Calculated properties

Compound & Symmetry & Theory & Remark & Result \\
\hline
Ca4Mn2As2Se3 & P-3m1 & r²SCAN+rVV10 & - & largest local moment 4.02 Bohr magnetons; saturation magnetic polarisation J$_{s}$ 0.00 T; energetic preference for ferromagnetism over the lowest-lying alternative ordering -335.8 meV per magnetic atom \\
AlHf$_{2}$Mn$_{3}$ & P6$_{3}$/mmc & r2SCAN meta-GGA & - & largest local moment 3.18 Bohr magnetons; saturation magnetic polarisation J$_{s}$ 0.00 T; abs((N_↑ − N_↓)/(N_↑ + N_↓)) at E$_{F}$ 0.0 %; energetic preference for ferromagnetism over the lowest-lying alternative ordering -61 meV per magnetic atom \\
CsMn$_{2}$O$_{4}$ & I-4 & r²SCAN+U & - & largest local moment 3.78 Bohr magnetons; saturation magnetic polarisation J$_{s}$ 0.57 T; energetic preference for ferromagnetism over the lowest-lying alternative ordering 3 meV per magnetic atom \\
MoNiO$_{5}$P & C2/c & r2SCAN meta-GGA & - & largest local moment 1.65 Bohr magnetons; saturation magnetic polarisation J$_{s}$ 0.00 T; energetic preference for ferromagnetism over the lowest-lying alternative ordering -66 meV per magnetic atom \\
Cs$_{4}$Ni$_{3}$O$_{8}$Pt & Amm2 & r2SCAN meta-GGA & the magnetic order is undecided & largest local moment 0.64 Bohr magnetons; saturation magnetic polarisation J$_{s}$ 0.00 T; energetic preference for ferromagnetism over the lowest-lying alternative ordering 0.0 meV per magnetic atom \\
Cu$_{2}$MnO$_{3}$ & Cmc2$_{1}$ & r2SCAN meta-GGA & - & largest local moment 3.20 Bohr magnetons; saturation magnetic polarisation J$_{s}$ 0.51 T; abs((N_↑ − N_↓)/(N_↑ + N_↓)) at E$_{F}$ 100 %; energetic preference for ferromagnetism over the lowest-lying alternative ordering 94 meV per magnetic atom \\
EuKNb$_{2}$O$_{6}$ & Imm2 & r2SCAN meta-GGA & the magnetic order is undecided & largest local moment 6.75 Bohr magnetons; saturation magnetic polarisation J$_{s}$ 0.61 T; abs((N_↑ − N_↓)/(N_↑ + N_↓)) at E$_{F}$ 15 %; energetic preference for ferromagnetism over the lowest-lying alternative ordering 1 meV per magnetic atom \\
CeNbO4 & I41/a & GGA-PBE & - & largest local moment 0.92 Bohr magnetons; saturation magnetic polarisation J$_{s}$ 0.14 T; energetic preference for ferromagnetism over the lowest-lying alternative ordering 2 meV per magnetic atom \\